[ωB97X-D3(BJ)] vapor-phase ligand metathesis of MoO2I2 with Zn(C2H5)2 giving MoO2(C2H5)I and Zn(C2H5)I: entropy of reaction at 298 K and 1 bar = 6.4 J/(mol K), zero-point energy correction to the reaction enthalpy = 0.6 kJ/mol
[rev-vdW-DF2//r²SCAN+rVV10] rearranged form of bare monoclinic HfO2(001), after replacing 0.9 O per nm² by S, reaction O(surface) + H2S(g) → S(surface) + H2O(g), 1.05 nm² cell (remark: not checked against measurements): average reaction energy from zero to this coverage = -0.28 eV
[LDA] AlN (wurtzite), Mg content 25% and Ta content 12.5% of cation sites, cell and ions relaxed to zero stress, single Al30Mg12Ta6N48 SQS cell: ε⊥^S (static, E ⊥ c) = 9.27, static dielectric constant along c at fixed strain = 11.97
[r²SCAN+rVV10] rutile cell of 8 TiO2 formula units in which tin replaces 4 of the titanium atoms, single SQS, relaxed to zero stress (remark: not checked against measurements): E_form from 0.5 rutile-type TiO2 + 0.5 rutile-type SnO2 = 82.2 meV per formula unit
[PBEsol] AlN (wurtzite), Zn content 16.7% and Si content 16.7% of cation sites, (0001) film, equibiaxial strain +1%, one SQS realization, cell contents Al32Zn8Si8N48 (remark: not checked against measurements): unit-cell parameter a = 3.136 Å, c-axis lattice constant = 4.978 Å
[optB88-vdW//rev-vdW-DF2] scission of Al(CH3)2BrCl* into Al(CH3)2Br* and Cl* on γ-TiAl(110) terminated by Al (remark: the same calculation in rev-vdW-DF2 missed its lab check; no saddle, as the path falls straight to the products): peak energy of the proposed reaction pathway with respect to the adsorbed reactant = 0.64 eV
[r²SCAN] InN (P63mc), pure screw threading dislocation with b = [0001], Burgers vector b = [0001], ξ ∥ [0001], most stable core structure found, periodic dipole array, core–core distance 20 Å (remark: not checked against measurements; the cell has little or no gap, so it may not be converged): shortest In-N bond length at the dislocation core = 2.12 Å, largest In–N bond distance in the core region = 2.48 Å, length of the most compressed or shortest In-In bond at the core = 2.71 Å, largest In–In bond distance in the core region = 2.76 Å, d_N-N (core) = 1.18 Å
[PBE0-D3(BJ)/SMD//B3LYP-D4] B-O bond-breaking reaction in wet etching of borosilicate glass (modeled as a B(OH)2-OSi(OH)3 cluster) by aqueous HCl, 3 extra explicit H2O, preassociated etchant at 1 mol/L, alternative to the lowest path found, direct route, no adduct (remark: this method missed its lab check): overall free-energy barrier ΔG‡ (25 °C, largest climb from the reactants or any earlier minimum) = 98.5 kJ/mol